DFT results

Compound	Symmetry	Method	Result
Pt2LaSb2	P21/m	r2SCAN	average volume of lanthanum atoms by Bader partitioning 22.9 Å^3; average volume of platinum atoms by Bader partitioning 24.1 Å^3; average volume of antimony atoms by Bader partitioning 22.0 Å^3
WPO5	P212121	r2SCAN+U	average volume of tungsten atoms by Bader partitioning 9.8 Å^3; average volume of phosphorus atoms by Bader partitioning 2.8 Å^3; average volume of oxygen atoms by Bader partitioning 15.4 Å^3
C12H17ClN2OS	P-1	r2SCAN+rVV10	average volume of carbon atoms by Bader partitioning 9.0 Å^3; average volume of hydrogen atoms by Bader partitioning 6.0 Å^3; average volume of oxygen atoms by Bader partitioning 15.2 Å^3; average volume of nitrogen atoms by Bader partitioning 13.1 Å^3; average volume of sulfur atoms by Bader partitioning 26.4 Å^3; average volume of chlorine atoms by Bader partitioning 35.3 Å^3
In3Ir2Ti2Zr	Amm2	r2SCAN	average volume of zirconium atoms by Bader partitioning 13.7 Å^3; average volume of titanium atoms by Bader partitioning 10.6 Å^3; average volume of iridium atoms by Bader partitioning 23.6 Å^3; average volume of indium atoms by Bader partitioning 21.9 Å^3
IrRhRuNi	R3m	r2SCAN	average volume of nickel atoms by Bader partitioning 10.8 Å^3; average volume of ruthenium atoms by Bader partitioning 13.0 Å^3; average volume of rhodium atoms by Bader partitioning 14.2 Å^3; average volume of iridium atoms by Bader partitioning 14.8 Å^3
Ir9Ta2Zr	P4/mmm	r2SCAN	average volume of zirconium atoms by Bader partitioning 10.9 Å^3; average volume of tantalum atoms by Bader partitioning 11.1 Å^3; average volume of iridium atoms by Bader partitioning 16.4 Å^3
InTl4K3Br8	R-3m	r2SCAN+rVV10	average volume of potassium atoms by Bader partitioning 21.8 Å^3; average volume of thallium atoms by Bader partitioning 33.3 Å^3; average volume of indium atoms by Bader partitioning 31.7 Å^3; average volume of bromine atoms by Bader partitioning 42.4 Å^3
Pt8Cr2P	P4/mmm	r2SCAN	average volume of chromium atoms by Bader partitioning 9.6 Å^3; average volume of platinum atoms by Bader partitioning 16.8 Å^3; average volume of phosphorus atoms by Bader partitioning 10.8 Å^3